Simulation summary

* hexagonal BN, substitutional Bi impurity at the B site (Bi_B): r²SCAN+rVV10 with HSE06 band edges (remark: such peaks were too low in GaN) emission peak if radiative (hole capture at charge -2) 4.00 eV
* BN* + * → B* + N* on Ru(0001), with * a surface site: harmonic transition-state theory on RPBE//rev-vdW-DF2 log10 of the forward rate constant in s⁻¹ (200 °C) 1.6, log10 of the forward rate constant in s⁻¹ (300 °C) 3.6, log10 of the forward rate constant in s⁻¹ (400 °C) 5.0, log10 of the backward rate constant in s⁻¹ (300 °C, per site at unit coverages) 1.1
* gas-phase dissociative ionization e⁻ + GaBr3(PMe3) → GaBr2(PMe3)⁺ + Br + 2 e⁻: B2GP-PLYP-D3(BJ)//ωB97X-D3(BJ) (remark: not checked against measurements) thermochemical threshold energy at 0 K 9.78 eV
* a single Mo adatom at a close-packed step of fcc Co(100): transition-state theory on r²SCAN+rVV10 with RPBE's prefactor (remark: this method missed its lab check on barriers; the adatom is metastable, as it's lower once it enters or rearranges the surface; the prefactor is assumed, and may be tenfold off) rate per path of descending the step by exchange (25 °C) 340000 s⁻¹, rate per path of descending the step by exchange (100 °C) 8e+06 s⁻¹, rate per path of descending the step by exchange (250 °C) 2.9e+08 s⁻¹, rate per path of descending the step by exchange (400 °C) 2.1e+09 s⁻¹
* gaseous In(CH3)3: r²SCAN+rVV10 dimerisation energy (per dimer, negative if bound) -0.51 eV
* C40 NbSi2(0001)/C40 NbSi2(0001) interface with 6.7 × 10¹⁴ O atoms/cm², stack order bottom → top, close-packed rows ∥: DFT (r2SCAN) (remark: this method missed its lab check; an idealized interface; the parted faces rebuild; it has moments that may be an artifact) work of separation (at the weakest cut) 2.10 J/m²
* hexagonal GaN, substitutional Fe impurity at the Ga site (Fe_Ga), ground-state configuration in each charge state: DD-r²SCAN (remark: not checked against measurements) relaxation volume (charge -1, Fermi level at the valence band top) 3.2 Å³, relaxation volume (charge -1, Fermi level at the conduction band bottom) -2.8 Å³, slope of the formation energy with tensile biaxial strain in the (001) plane (charge -1, Fermi level at the valence band top) -40 meV/%, slope of the formation energy with tensile strain under uniaxial stress along [100] (charge -1, Fermi level at the valence band top, minimum over orientations) -18 meV/%, slope of the formation energy with tensile strain under uniaxial stress along [100] (charge -1, Fermi level at the valence band top, maximum over orientations) -5 meV/%
* monoclinic ZrO2, spherical average: HSE06 (partly with r²SCAN force constants) + Boltzmann transport (3- and 4-phonon and isotope scattering) (remark: not checked against measurements; the host's anharmonic force constants fit less well than usual) lattice thermal conductivity at 300 K (free paths limited by boundaries to 20 nm) 5.13 W/(m K), lattice thermal conductivity at 300 K (free paths limited by boundaries to 100 nm) 7.67 W/(m K), lattice thermal conductivity at 300 K (free paths limited by boundaries to 1000 nm) 10.2 W/(m K)
* one Ag atom on free-standing pristine monolayer WSe2 in the 1H phase, under 2% biaxial tension: HSE06+rVV10 on r²SCAN+rVV10 geometries (remark: the same calculation in r2SCAN+rVV10 missed its lab check) binding energy (at its deepest site, against the free atom, positive if bound) 0.62 eV, energy relative to the free atom (at the transition state for passing through) 2.50 eV
* bulk GaAs (F-43m) in which 3.12% of the arsenic sites are occupied by selenium (impurity density 6.9×10²⁰ cm⁻³), periodically repeated neutral dopants, lattice constants fixed at the undoped r2SCAN values, no SOC: HSE06 on r²SCAN geometries (remark: this method missed its lab check; the sampled k-points may miss some valleys) Fermi level above the valence band edge 2.000 eV, rise of the absorption edge 0.751 eV, optical effective mass of the electrons 0.201 m_e, unscreened plasma energy 2.17 eV
* non-crystalline InGaZnO4 carrying 6.9 OH per nm² of surface, surface O atom (bonded to 2 Ga, and to Zn of the adsorbate; 1.2 Å below the adsorbate-free surface's top heavy atom) beside the adsorbed product of the step O-ZnEt* + H2O → O-Zn(OH)* + C2H6 (earlier: ZnEt2 binds at O-H and loses Et as C2H6), surface concentration Γ = 0.86 nm⁻²: PBEsol ΔSCF on r²SCAN+rVV10 geometries (remark: its lab check passed, but had no case like this; one small patch, and a learned potential made the glass; the surface is metastable, as it has a lower form; the product may have lower forms) core-level O 1s binding energy (from the vacuum level of the adsorbate-free surface, calibrated to one measured line) 535.80 eV, core-level O 1s binding-energy shift (relative to the substrate's own line) 1.15 eV
* bare TiN(100), reaction MoCl5 → MoCl4* + Cl* at a full inhibitor layer of CF3COOH (bound by CF3COOH → C2O2F3* + ½ H2; 5.6 per nm²), 1.78 nm² cell, gas at 10 Pa: transition-state theory on r²SCAN+rVV10 (remark: not checked against measurements; from a constrained structure, not a true saddle; the final products' energy is unknown; with estimated vibrations) log10 of the net rate per site in s⁻¹, ignoring competing reactions (250 °C) -21.9, log10 of the net rate per site in s⁻¹, ignoring competing reactions (400 °C) -17.6, log10 of the net rate per site in s⁻¹, ignoring competing reactions (550 °C) -14.7
* the gas-phase reaction TaEt5 + H2S → TaEt4(SH) + C2H6: r²SCAN-D4//PBE0-D3(BJ) (remark: not checked against measurements) reaction enthalpy at 298 K -136.1 kJ/mol
* Al_Ga-H complex near the a-HfO2/a-InGaZnO4 interface, 6.4 Å from interface 1 on the amorphous InGaZnO4 side: hybrid DFT (HSE06) (remark: one site in one model) net spin moment (charge state +1) 0.00 μB
* the gas-phase reaction Co(MeCp)(C2H4)2 → Co(C2H4)2 + MeCp: a collision-limit estimate on r²SCAN-D4//PBE0-D3(BJ) (remark: not checked against measurements) log10 of an upper bound on the high-pressure rate constant in s⁻¹ (200 °C) -10.4, log10 of an upper bound on the high-pressure rate constant in s⁻¹ (300 °C) -4.9, log10 of an upper bound on the high-pressure rate constant in s⁻¹ (400 °C) -1.0
* clean α-Al2O3(0001) surface, O atom (bonded to C, and to Al of the surface) of intact adsorbed acetone, surface concentration Γ = 0.73 nm⁻²: r²SCAN ΔSCF on r²SCAN+rVV10 geometries initial-state part of the O 1s shift (relative to the substrate's own line) 3.18 eV
* Si3Ge (P-4m2) with 4.17% of the Si atoms replaced by P (1.5×10²¹ cm⁻³), ordered alloy, periodic array of neutral dopants, site beside 4 Si, at the undoped r2SCAN lattice, site symmetry -42m, no spin-orbit coupling: TASK on r²SCAN geometries (remark: the same calculation in HSE06 missed its lab check; another form is close in energy, and other methods may prefer it) optical effective mass along c (undoped host with as many electrons in rigid bands) 0.487 m_e, optical effective mass perpendicular to c (undoped host with as many electrons in rigid bands) 0.438 m_e
* Si dangling bond (backed by three O) with added F near the interface of SiO2 on Si(001), 3.1 Å from interface 1 on the amorphous SiO2 side: hybrid DFT (HSE06) (remark: one site in one model; the site was built around H, so may be tight; a lower structure may be missing; not checked against measurements) binding energy (positive if bound) relative to interstitial F 4.3 Å into the amorphous SiO2 (Fermi level at the VBM of Si) 4.42 eV, binding energy (positive if bound) relative to interstitial F 4.3 Å into the amorphous SiO2 (Fermi level at mid-gap of Si) 4.11 eV, binding energy (positive if bound) relative to interstitial F 4.3 Å into the amorphous SiO2 (Fermi level at the CBM of Si) 3.55 eV
* single Cu adatom on bare α-quartz SiO2(0001), closed by siloxane bridges: rev-vdW-DF2 (remark: the same calculation in r2SCAN+rVV10 missed its lab check on metal adatoms) adsorption energy from the free atom (negative if bound) -0.133 eV
* Ta(CH3)Cl* → TaCl* + CH3* on the N-terminated ε-TaN(10-11) surface: RPBE//rev-vdW-DF2 (remark: this method puts whole depositions too far uphill) reaction energy (each species adsorbed separately) -0.03 eV
* wurtzite AlN with 16.7% Sc on the cation sublattice, unstressed, disorder represented by a single Al40Sc8N48 quasirandom cell: DFT (PBEsol) lattice constant a 3.187 Å, lattice constant c 4.997 Å
* fluorinated β-phase Ga2O3(010) with 11.6 F per square nanometre, reaction Ga* + 3 F* + 3 Hacac(g) → Ga vacancy + Ga(acac)3(g) + 3 HF(g) at a top Ga atom (originally bonded to 3 F and 2 O), 1.37 nm² surface cell: r²SCAN+rVV10 (remark: this method missed its lab check on which materials etch; the surface is metastable, as it has a lower form) overall reaction energy per atom removed 3.69 eV
* the reactant complex of the gas-phase reaction MoOF4 + Si(OH)(NH2)3 → MoO(OSi(NH2)3)F3 + HF, singlet; second reactant: a molecular model of a silanol on nitride; surface modeled: silicon nitride: PBE0-D3(BJ)//ωB97X-D3(BJ) (remark: not checked against measurements) enthalpy at 298 K relative to the separated reactants -98.7 kJ/mol
* the gas-phase dissociative electron attachment e⁻ + BCl3(OMe2) → BCl2(OMe2)⁻ (as loosely held pieces) + Cl: B2GP-PLYP-D3(BJ)//ωB97X-D3(BJ) (remark: not checked against measurements) thermochemical threshold energy at 0 K 2.58 eV